compound, symmetry, case, method, net magnetization [μB/atom]
Ir-Co compound IrCo2, P-3m1, +2.4% biaxial strain in the (0001) plane, DFT (LDA), 0.0